Computed values

Crystal  System  Method  Remark  Result
Al₀.₂₅Ga₀.₇₅N with Si₃N₄ films on its polar faces  Si atom (bonded to 4 N at 1.68 to 1.89 Å; 3.3 Å from the defect's centre; 5.0 Å into the amorphous Si3N4 from the interface at the N face (000-1) of Al0.25Ga0.75N) at an N vacancy (charge +3; 3.7 Å into the amorphous Si3N4 from the interface at the N face (000-1) of Al0.25Ga0.75N) in a stack  PBEsol ΔSCF on HSE06 geometries  atoms' shifts narrowly missed their lab check; one small model of the interface; includes a wider rearrangement of the stack; atoms move off their sites; a bond of the stack has broken; the frozen core made Si's shifts 12% too large in test molecules  Si 2p binding energy shift relative to the average inside the defect-free amorphous Si₃N₄ 1.63 eV; initial-state term of the Si 2p XPS chemical shift, measured from the mean peak position within the amorphous Si₃N₄ layer of the model without the defect 1.67 eV; final-state term in ΔEB(Si 2p), taking the interior mean of the defect-free amorphous Si₃N₄ as zero -0.04 eV
m-HfO₂(001)/a-SiO₂ heterostructure  Si atom (bonded to 3 O at 1.61 to 1.67 Å and 1 Si at 2.38 Å; 1.4 Å from the defect's centre; 0.9 Å into the amorphous SiO2 from the interface) at an O vacancy (charge 0; 1.9 Å into the amorphous SiO2 from the interface) in a stack  HSE06 ΔSCF  atoms' shifts narrowly missed their lab check; one small model of the interface; the frozen core made Si's shifts 12% too large in test molecules  Si 2p core-level shift relative to the same atom in the defect-free structure -0.54 eV
SiO2 on Si0.75Ge0.25(001) strained to Si  Si atom (bonded to 3 Si at 2.35 to 2.43 Å; 2.0 Å from the defect's centre; 6.6 Å into the Si0.75Ge0.25 from the interface) at a Ge vacancy (charge -1; spin moment 1 μB; 7.7 Å into the Si0.75Ge0.25 from the interface) in a stack  HSE06 ΔSCF  atoms' shifts narrowly missed their lab check; one small model of the interface; the alloy is an ordered stand-in; the mean of any spin-split line; the frozen core made Si's shifts 12% too large in test molecules  Si 2p XPS peak shift towards higher binding energy from the mean peak position inside defect-free Si₀.₇₅Ge₀.₂₅ -0.62 eV
nitrided SiO2 on the polar faces of 4H-SiC  Si atom (bonded to 4 C at 1.79 to 1.96 Å; 1.8 Å from the defect's centre; 1.4 Å into the 4H-SiC from the interface at the C face (000-1) of 4H-SiC) at a C dangling bond (backed by three Si) (charge -1; 0.9 Å into the 4H-SiC from the interface at the C face (000-1) of 4H-SiC) in a stack  HSE06 ΔSCF  atoms' shifts narrowly missed their lab check; one small model of the interface; the frozen core made Si's shifts 12% too large in test molecules  Si 2p XPS chemical shift from the mean binding energy in the defect-free 4H-SiC interior -0.68 eV
nitrided Si(001)/SiO₂ stack  Si atom (bonded to 1 F at 1.58 Å and 3 O at 1.61 Å; bonded to the added F; 5.7 Å into the amorphous SiO2 from the other interface) at a Si dangling bond (backed by three O) with added F (charge 0; 5.6 Å into the amorphous SiO2 from the interface) in a stack  HSE06 ΔSCF  atoms' shifts narrowly missed their lab check; one small model of the interface; the frozen core made Si's shifts 12% too large in test molecules; includes this model's interface dipole  Si 2p core-level binding-energy shift ΔEB from the average peak position inside the pristine silicon 4.48 eV
HfO₂/SiO₂ gate stack on Si(110)  Si atom (bonded to 3 O at 1.71 Å and 1 Hf at 3.13 Å; 1.3 Å from the defect's centre; 1.6 Å into the amorphous SiO2 from the Si/SiO2 interface at the channel's upper face) at an O vacancy (charge 0; 2.2 Å into the amorphous SiO2 from the SiO2/HfO2 interface nearest the channel's upper face) in a stack  HSE06 ΔSCF  atoms' shifts narrowly missed their lab check; one small model of the interface; the frozen core made Si's shifts 12% too large in test molecules  Si 2p core-level shift relative to the same atom in the defect-free structure -1.20 eV
commensurately grown Si₀.₅Ge₀.₅ on the (001) surface of silicon  Si atom (bonded to 2 Si at 2.37 to 2.50 Å and 1 Ge at 2.41 Å; 1.9 Å from the defect's centre; 3.5 Å into the Si0.5Ge0.5 from the interface) at a Si vacancy (charge -1; spin moment 1 μB; 4.9 Å into the Si0.5Ge0.5 from the interface) in a stack  PBEsol ΔSCF on HSE06 geometries  atoms' shifts narrowly missed their lab check; one small model of the interface; the mean of any spin-split line; includes a move of the unpaired electrons, which photoemission may not show; the frozen core made Si's shifts 12% too large in test molecules  Si 2p core-level shift relative to the same atom in the defect-free structure -0.11 eV